Q: What does r²SCAN give for Mn occupying a Ru site at the coincidence-site-lattice Σ9 (221)[1-10] symmetric tilt boundary in CsCl-type RuAl (lowest-energy site, one solute atom per 0.80 nm²)?
A: The smallest Mn-Al spacing around the Mn solute is 2.63 Å, the smallest Mn-Ru spacing around the Mn solute is 2.70 Å, the Bader charge of the manganese solute is 0.31 e, the Hirshfeld-projected local moment on the Mn impurity atom is 3.49 μ_B and the Voronoi cell volume of the Mn solute is 14.5 Å^3.